{"formula": "AlGa3N4", "sg": "P-43m, cubic", "xc": "MS-B86bl", "volume [Å³ per atom]": 11.3}